DFT results

When RuAg3Co2 (P3m1) is calculated with r²SCAN, the spectral reflectance at 589 nm is 71.57 %, the optical constant n at 589 nm is 2.040, the extinction coefficient at 589 nm is 4.412, the optical constant n at 193 nm is 1.074 and the extinction coefficient at 193 nm is 1.756.

We ran PBEsol on trigonal GeZnSi₂O₆ (P3m1) and found that its spectral reflectance at 589 nm is 15.38 %, its optical constant n at 589 nm is 2.276, its extinction coefficient at 589 nm is 0.162, its optical constant n at 193 nm is 1.967 and its extinction coefficient at 193 nm is 0.910.

When orthorhombic AgAuGa<sub>8</sub> (C222) is calculated with PBEsol, the spectral reflectance at 589 nm is 81.86 %, the optical constant n at 589 nm is 2.104, the extinction coefficient at 589 nm is 6.064, the optical constant n at 193 nm is 0.539 and the extinction coefficient at 193 nm is 1.887.

When orthorhombic GeSe (Pmma) is calculated with r2SCAN+D3(BJ), the spectral reflectance at 589 nm is 22.25 %, the optical constant n at 589 nm is 2.769, the extinction coefficient at 589 nm is 0.200, the optical constant n at 193 nm is 1.760 and the extinction coefficient at 193 nm is 2.458. When GeSe (Pnma) is measured, the refractive index is 4.25 (at 589 nm).

We ran LAK on hexagonal SrTl<sub>2</sub>P<sub>2</sub> (P6<sub>3</sub>/mmc) and found that its spectral reflectance at 589 nm is 42.40 %, its optical constant n at 589 nm is 3.616, its extinction coefficient at 589 nm is 1.950, its optical constant n at 193 nm is 1.042 and its extinction coefficient at 193 nm is 2.115.

When cubic TiIr (Pm-3m) (at p = 4 GPa) is calculated with r2SCAN+rVV10, the spectral reflectance at 589 nm is 41.89 %, the optical constant n at 589 nm is 3.588, the extinction coefficient at 589 nm is 1.910, the optical constant n at 193 nm is 1.017 and the extinction coefficient at 193 nm is 2.657.

We ran r²SCAN on monoclinic Zn<sub>3</sub>SnSi<sub>2</sub>O<sub>8</sub> (C2/m) and found that its spectral reflectance at 589 nm is 12.64 %, its optical constant n at 589 nm is 2.104, its extinction coefficient at 589 nm is 0.000, its optical constant n at 193 nm is 1.899 and its extinction coefficient at 193 nm is 0.575.

When tetragonal ordered Nb<sub>0.8</sub>Ta<sub>0.2</sub>W (P4/mmm) is calculated with PBEsol, the spectral reflectance at 589 nm is 55.45 %, the optical constant n at 193 nm is 0.996 and the extinction coefficient at 193 nm is 3.128.

When tetragonal Pd<sub>9</sub>CuSn<sub>2</sub> (P4/mmm) is calculated with MVS, the spectral reflectance at 589 nm is 66.08 %, the optical constant n at 589 nm is 2.342, the extinction coefficient at 589 nm is 4.055, the optical constant n at 193 nm is 1.235 and the extinction coefficient at 193 nm is 1.573.

We ran rev-vdW-DF2 on rhombohedral VZr<sub>2</sub>S<sub>3</sub>Se<sub>3</sub> (R3) and found that its spectral reflectance at 589 nm is 34.79 %, its optical constant n at 589 nm is 2.725, its extinction coefficient at 589 nm is 1.685, its optical constant n at 193 nm is 1.530 and its extinction coefficient at 193 nm is 1.737.

When alpha-Cr ((001)-plane biaxial strain: +1%) is calculated with OFR2, the spectral reflectance at 589 nm is 64.25 %, the optical constant n at 589 nm is 4.817, the extinction coefficient at 589 nm is 4.478, the optical constant n at 193 nm is 0.663 and the extinction coefficient at 193 nm is 2.014. In the lab, unstrained Cr (Im-3m) shows a refractive index of 3.1 (at 630 nm).

We ran r²SCAN on orthorhombic TiMoNiRu<sub>5</sub> (Pmm2) and found that its spectral reflectance at 589 nm is 70.00 % and its optical constant n at 193 nm is 0.847.

When tetragonal SrCu<sub>2</sub>S<sub>4</sub> (I4<sub>1</sub>/a) is calculated with r²SCAN, the spectral reflectance at 589 nm is 49.54 %, the optical constant n at 589 nm is 1.843, the extinction coefficient at 589 nm is 2.555, the optical constant n at 193 nm is 2.140 and the extinction coefficient at 193 nm is 1.317.

We ran PBEsol on orthorhombic PtCu<sub>3</sub> (Pmm2) (-1% uniaxial deformation along [010]) and found that its spectral reflectance at 589 nm is 63.75 %, its optical constant n at 589 nm is 2.372, its extinction coefficient at 589 nm is 3.847 and its extinction coefficient at 193 nm is 1.681.

We ran r²SCAN on Ti2TaAl3 (Cmmm) (-3.6% uniaxial strain along [100], other dimensions held) and found that its spectral reflectance at 589 nm is 50.29 %, its optical constant n at 589 nm is 2.910, its extinction coefficient at 589 nm is 2.851, its optical constant n at 193 nm is 2.121 and its extinction coefficient at 193 nm is 2.256.

When Ti2NbMn3 (P4/mmm) is calculated with MS-B86bl, the spectral reflectance at 589 nm is 56.77 %, the optical constant n at 589 nm is 5.171, the extinction coefficient at 589 nm is 3.125, the optical constant n at 193 nm is 0.726 and the extinction coefficient at 193 nm is 2.600.

We ran PBEsol on orthorhombic ZnTi<sub>2</sub>O<sub>4</sub> (Cmcm) and found that its spectral reflectance at 589 nm is 36.36 %, its optical constant n at 589 nm is 1.245, its extinction coefficient at 589 nm is 1.669, its optical constant n at 193 nm is 2.425 and its extinction coefficient at 193 nm is 1.250.

When tetragonal K<sub>2</sub>SnCl<sub>4</sub>I<sub>2</sub> (I4/mmm) is calculated with HSE06, the spectral reflectance at 589 nm is 9.334 %, the optical constant n at 589 nm is 1.880, the extinction coefficient at 589 nm is 0.000, the optical constant n at 193 nm is 2.659 and the extinction coefficient at 193 nm is 0.653.

When tetragonal CePtSi (I4<sub>1</sub>md) is calculated with OFR2, the spectral reflectance at 589 nm is 55.89 %, the optical constant n at 589 nm is 2.380, the extinction coefficient at 589 nm is 3.187, the optical constant n at 193 nm is 1.503 and the extinction coefficient at 193 nm is 1.872.

We ran PBEsol on orthorhombic Ag<sub>3</sub>GeS<sub>4</sub> (Pmn2<sub>1</sub>) and found that its spectral reflectance at 589 nm is 19.07 %, its optical constant n at 589 nm is 2.505, its extinction coefficient at 589 nm is 0.311, its optical constant n at 193 nm is 2.212 and its extinction coefficient at 193 nm is 1.585.

When Mo2RuCo3 (R-3m) is calculated with PBEsol, the spectral reflectance at 589 nm is 68.22 %, the optical constant n at 589 nm is 3.289, the extinction coefficient at 589 nm is 4.796, the optical constant n at 193 nm is 0.810 and the extinction coefficient at 193 nm is 2.631.

We ran LDA on rhombohedral Zr<sub>4</sub>Ru (R-3m) (cell parameters taken from Ti<sub>4</sub>Ru) and found that its spectral reflectance at 589 nm is 66.73 %, its optical constant n at 589 nm is 3.494, its extinction coefficient at 589 nm is 4.671, its optical constant n at 193 nm is 1.223 and its extinction coefficient at 193 nm is 2.798.

When tetragonal Zr<sub>2</sub>GeSbTe<sub>2</sub> (P-4m2) is calculated with MS-PBEl, the spectral reflectance at 589 nm is 51.75 %, the optical constant n at 589 nm is 4.206, the extinction coefficient at 589 nm is 2.787, the optical constant n at 193 nm is 1.224 and the extinction coefficient at 193 nm is 2.468.

When monoclinic Ta<sub>2</sub>Ni<sub>7</sub> (C2/m) is calculated with PBEsol, the spectral reflectance at 589 nm is 59.74 %, the optical constant n at 589 nm is 3.393, the extinction coefficient at 589 nm is 3.796, the optical constant n at 193 nm is 1.003 and the extinction coefficient at 193 nm is 2.245.

We ran mBEEF on GaNaTe₂ (P4̄m2) (on the lattice of AgGaTe2) and found that its spectral reflectance at 589 nm is 22.83 %, its optical constant n at 589 nm is 2.759, its extinction coefficient at 589 nm is 0.414, its optical constant n at 193 nm is 2.164 and its extinction coefficient at 193 nm is 1.900.

When orthorhombic Ta<sub>2</sub>Zn (Fmmm) (+2% uniaxial deformation along [010]) is calculated with PBEsol, the spectral reflectance at 589 nm is 54.52 %, the optical constant n at 589 nm is 3.098, the extinction coefficient at 589 nm is 3.233, the optical constant n at 193 nm is 1.483 and the extinction coefficient at 193 nm is 2.577.

We ran SCAN+rVV10 on Rb2SnClBr5 (I4mm) and found that its spectral reflectance at 589 nm is 12.15 %, its optical constant n at 589 nm is 2.069, its extinction coefficient at 589 nm is 0.036, its optical constant n at 193 nm is 2.114 and its extinction coefficient at 193 nm is 0.805.

When tetragonal Hf<sub>2</sub>VIn (P4/mmm) is calculated with LDA, the spectral reflectance at 589 nm is 54.14 %, the optical constant n at 589 nm is 4.461, the extinction coefficient at 589 nm is 3.014, the optical constant n at 193 nm is 1.155 and the extinction coefficient at 193 nm is 2.039.

When rhombohedral SrBi<sub>2</sub>PbO<sub>6</sub> (R3) (cell parameters taken from SrBi<sub>2</sub>TiO<sub>6</sub>) is calculated with r²SCAN, the spectral reflectance at 589 nm is 20.85 %, the optical constant n at 589 nm is 2.680, the extinction coefficient at 589 nm is 0.000, the optical constant n at 193 nm is 2.092 and the extinction coefficient at 193 nm is 1.623.

When In5GeS4 (I4/m) is calculated with r²SCAN, the spectral reflectance at 589 nm is 43.99 %, the optical constant n at 589 nm is 2.569, the extinction coefficient at 589 nm is 2.368, the optical constant n at 193 nm is 1.261 and the extinction coefficient at 193 nm is 2.000.

When Ba2CdSeO6 (Fm-3m) is calculated with HSE06, the spectral reflectance at 589 nm is 14.35 %, the optical constant n at 589 nm is 2.219, the extinction coefficient at 589 nm is 0.023, the optical constant n at 193 nm is 2.257 and the extinction coefficient at 193 nm is 0.254.

When cubic AuSbAs (P2<sub>1</sub>3) (at p = 1 GPa) is calculated with PBEsol, the spectral reflectance at 589 nm is 62.55 %, the optical constant n at 589 nm is 3.793, the extinction coefficient at 589 nm is 4.188, the optical constant n at 193 nm is 1.099 and the extinction coefficient at 193 nm is 2.052.